Calculated properties

When Li2O (Fm-3m) (+4.5% shear strain between [001] and [110]) is calculated with DSH, the calculated band gap is 8.93 eV. Measurements on unstrained Li2O (Fm-3m) find a band gap of 8.0 eV (single crystal).
We ran TPSS on LaCuOS (Cmme) (remark: doubtful: it includes the strain energy of another functional's geometry) and found that its energy of formation is -2.04 eV per atom.
We ran DFT (PBEsol) on CaLuRh₂ (Cmmm) and found that its volume is 18.6 Å³ per atom.
We ran TPSS on Co₂Sn₂Ge (P3̄m1) (on the lattice of Co2Al2Ge) and found that its density of states within about 0.2 eV of the Fermi level is 0.334 states/eV per atom.
We ran r2SCAN meta-GGA on B-Ta2O5 (C2/c) and found that its calculated band gap is 3.67 eV. Experimentally, Ta2O5 (phase not stated) has a band gap of 4.0 eV.
We ran r2SCAN meta-GGA on Y₂TeSeF₂ (C2/m) (+0.5% biaxial strain in the (010) plane) and found that its volume is 22.9 Å³ per atom.
We ran BEEF-vdW on YLaInSn (F4̄3m) (on the lattice of CaLaInSn) and found that its lowest optical phonon at the zone centre (negative if imaginary) is 95.37 cm⁻¹.
When KRbTeSe (P3m1) is calculated with N12-SX, the calculated band gap is 1.29 eV.
When CdZnHg₂Se₃Te (Cm) is calculated with DFT (PBEsol), the bulk modulus is 49 GPa.
When Na₂AcYTe₃S (Pm) is calculated with HSE06 hybrid DFT (remark: doubtful: it includes the strain energy of another functional's geometry), the energy of formation is -1.64 eV per atom.
We ran SevenNet-l3i5 (machine-learned potential) on silver lanthanum molybdate (LaAgMo₂O₈) (I4̄) (+1.5% biaxial strain in the (001) plane) and found that its volume is 14.7 Å³ per atom.
We ran PET-OMAD-S (machine-learned potential) on HgPbS₂ (P4̄m2) (at 1 GPa) (remark: without LO-TO splitting) and found that its top optical phonon is 253 cm⁻¹.
We ran DFT (PBEsol) on RbKAuAs (P2₁/m) (-1.5% biaxial strain in the (010) plane) (remark: doubtful) and found that its mean electronic relative permittivity is 7.217 and its long-wavelength refractive index (mean over directions) is 2.687.
When PbMg₃SeTe₃ (Pmm2) is calculated with optB88-vdW, the energy of formation is -0.82 eV per atom.
When Ga₂AlSb₃ (P3m1) is calculated with r2SCAN meta-GGA, the lowest optical phonon at the zone centre (negative if imaginary) is 30.47 cm⁻¹.
When ZnPbP₂ (I4̄2d) is calculated with r2SCAN meta-GGA, the highest zone-centre vibration of the computed cell is 333.2 cm⁻¹.